Computed values

r2SCAN ΔSCF on r2SCAN+rVV10 geometries run on clean Ru(0001), C atom (bonded to 2 H and 2 C) of intact adsorbed Si(nPr)(OMe)3, areal coverage of 0.63 per square nanometer (remark: its lab check passed, but had no case like this) finished: C 1s binding energy (referenced to the Fermi level, calibrated to one measured line) = 284.90 eV
optB88-vdW//rev-vdW-DF2 run on reaction Co(Me-amd)2(g) + 6 SiH2Cl2(g) → CoSi2(s) + 4 SiHCl3(g) + 2 C2H2(g) + 4 HCN(g) + 9 H2(g), Me-amd: N,N'-dimethylacetamidinate (remark: this method missed its lab check, putting depositions too far uphill) finished: electronic energy of reaction = 9.30 eV, Gibbs reaction energy at 200 °C, all gases at 1 bar each = 0.35 eV, Gibbs reaction energy at 300 °C, all gases at 1 bar each = -1.16 eV, Gibbs reaction energy at 400 °C, all gases at 1 bar each = -2.70 eV
r2SCAN run on As on the Si site at the tetragonal MoSi2(110)/TiN(001) coincidence interface, area per solute 1.06 nm², supercell with 6:12 surface cells, rotation angle 1.7°, in-plane strains in TiN of 2.7% and -3.8% (remark: not checked against measurements; an idealized interface, with no sites tried inside the TiN) finished: free-surface segregation energy from a substitutional site in bulk MoSi2 (negative if bound), solute on the MoSi2 fracture surface = -0.87 eV
harmonic transition-state theory on r2SCAN+rVV10//rev-vdW-DF2 run on fragmentation of surface-bound HfCp(N(CH3)2)3 into Hf(N(CH3)2)3 and cyclopentadienyl adsorbates on the hafnium/nitrogen-terminated (100) facet of HfN (remark: the same calculation in rev-vdW-DF2 missed its lab check on barriers; a much lower path may exist; only an estimate, as no saddle converged) finished: base-10 logarithm of the forward reaction rate constant in s⁻¹ at 200 °C = 1.2, base-10 logarithm of the forward reaction rate constant in s⁻¹ at 300 °C = 3.5, base-10 logarithm of the forward reaction rate constant in s⁻¹ at 400 °C = 5.2, base-10 logarithm of the per-site reverse rate constant in s⁻¹ at 300 °C and unit coverages = -9.1, log10 of the reactive sticking coefficient at 300 °C = 0.0
LDA run on polar orthorhombic (Pca21) HfO2 with La on 6.25% of the cation sites and compensating vacancies on 1.56% of the O sites, (001) film at +3% biaxial strain, one quasi-random Hf30La2O63 cell, uniform polarization reversal with oxygen crossing the cation planes, through Pbcm (remark: the same calculation in r2SCAN+rVV10 missed its lab check; real films switch at far lower fields) finished: intrinsic Ec from the steepest slope of the path (forward) = 16.2 MV/cm, intrinsic coercive field for backward switching, from the steepest slope of the energy path = 15.9 MV/cm
HSE06//r2SCAN+rVV10 run on 4H-SiC(0001) with one H on each top Si atom, after adsorbing 3.1 HCl per nm², 0.98 nm² supercell (remark: a rebuilt layer, which a real surface needn't reach; on the hexagonally stacked one of this polytype's two terraces; r2SCAN+rVV10 missed its lab check on level shifts) finished: VBM of the upper half of the slab vs. vacuum = -6.55 eV, LUMO energy of the top half of the slab with respect to the vacuum level = -3.30 eV
LAK on r2SCAN geometries run on amorphous Ga-Zn-O with Ga:Zn = 5:1, O atom (bonded to 2 Ga and 1 Zn; 2.65 Å from the defect) at an O vacancy holding two H (charge +2; as one H on metal and a hydroxyl; the missing O was bonded to 2 Ga and 1 Zn; nearest metals Ga at 1.8 Å, Ga at 2.1 Å, Zn at 2.5 Å, Ga at 2.9 Å and Ga at 3.1 Å) (remark: such values missed their lab check; a learned potential made the glass) finished: ¹⁷O C_Q = 4.50 MHz
r2SCAN run on TiB2 [P6/mmm], Ga migration by the vacancy mechanism, on Ti's site, paired with a vacancy of Ti finished: gallium Bader net charge in the minimum-energy state = 1.14 e, magnetic moment of Ga in the lowest-energy state = 0 Bohr magnetons, relaxation volume in the lowest-energy state = 0.1 Å3, shortest Ga-B distance in the lowest-energy state = 2.20 angstrom, shortest Ga-Ti distance in the lowest-energy state = 2.84 angstrom
DD-r2SCAN + one-dimensional multiphonon theory with HSE06 coupling run on m-hafnium dioxide, vacancy–Ti defect pair (Va_{O}–Ti_{Hf}), O site with 3 Hf ligands, mean bond length 2.08 Å, net spin moment 2 μB when the charge is 0 and 1 μB when it is -1, metastable geometry at charge -1 (remark: such values missed their lab check badly, and real capture can be far faster) finished: electron trapping cross-section at 300 K, direct multiphonon mechanism, trap charge 0 before capture = 6.9e-18 cm²
HSE06 run on ordinary C–C bond carrying an added N atom near the interface of SiO2 on the polar surfaces of 4H-SiC (model 4), 4H-SiC(0001) Si-face/SiO2, interface no. 1, 1.1 Å on the semiconductor side (remark: one site in one model; the defect moves or rebonds away from this site) finished: net spin magnetic moment in charge state -1 = 0.00 Bohr magnetons, length of the shortest bond formed by the N atom, with H, charge state -1 = 1.013 angstrom, IAO charge on the nitrogen atom (q = -1) = -0.52 e
LC-ωPBE-D3(BJ)/SMD//B3LYP-D4 run on the aqueous cleavage of the Si-O bond of Si(NH2)2(OH)-OSiH3 (a cluster model of silicon oxynitride) by water (helped by H3PO4), 3 further explicit waters, etchant at 1 mol/L, associative path (remark: this method missed its lab check) finished: G(INT4, adduct) − G(separated reactants) at 25 °C = -69.7 kJ/mol
r2SCAN run on F on O's site in amorphous In-Ga oxide (In:Ga = 3:1), at an O site originally bonded to In at 2.06 Å, In at 2.07 Å, In at 2.10 Å (remark: a learned potential made the glass; not checked against measurements; one site in one model) finished: Fermi level, counted upwards from the conduction band minimum, at which the ion takes two electrons and parts into a neutral O vacancy and a distant ion (charge +1) = 1.17 eV